{"formula": "tetragonal MgPt2Al", "sg": "P4/mmm", "xc": "PBEsol", "remark": "without LO-TO splitting", "highest zone-center phonon frequency [cm-1]": 356}
{"formula": "SrAgIn2Sn", "sg": "I4mm", "xc": "PBEsol", "remark": "without LO-TO splitting", "highest zone-center phonon frequency [cm-1]": 177}
{"formula": "rhombohedral CsRbAuCl", "sg": "R3m", "xc": "PBEsol", "remark": "without LO-TO splitting", "highest zone-center phonon frequency [cm-1]": 114}
{"formula": "tetragonal ZrMnPt2", "sg": "I-4m2", "xc": "PET-OMat-S (machine-learned potential)", "remark": "without LO-TO splitting", "highest zone-center phonon frequency [cm-1]": 226}
{"formula": "cubic HfIrCoIn", "sg": "F-43m", "xc": "PBEsol", "remark": "without LO-TO splitting", "highest zone-center phonon frequency [cm-1]": 186}
{"formula": "CaAuZn2", "sg": "Cmcm", "xc": "PET-MAD-S 1.6 (machine-learned potential)", "remark": "without LO-TO splitting", "highest zone-center phonon frequency [cm-1]": 209}
{"formula": "monoclinic BaPt2Sb2", "sg": "C2/m", "xc": "PBEsol", "remark": "without LO-TO splitting", "highest zone-center phonon frequency [cm-1]": 176}
{"formula": "ScTiSi", "sg": "P4/nmm", "xc": "PBEsol", "remark": "without LO-TO splitting", "highest zone-center phonon frequency [cm-1]": 328}